Computed values

DFT-r2SCAN predicts that La3Fe (Pnma, orthorhombic) has a ρ_calc of 6.37 g/cc, an atomisation energy per atom of 3.97 eV/atom and an electronic DOS g(EF) of 0.84 per eV per atom.
Meep, on r2SCAN gives antiperovskite Er3TlC (Pm-3m, cubic) an ER of the wire-grid polarizer (WGP) at 365 nm of 30.6 dB and a wire-grid polarizer transmittance at 365 nm of 66 %.
r2SCAN+rVV10 gives the ZnBeO2 (102) surface (I-42d, tetragonal) a surface energy γ of 1.53 J/m².
DFT-r2SCAN gives HfZr2C2 (C2/c, monoclinic) a B0 of 170 GPa.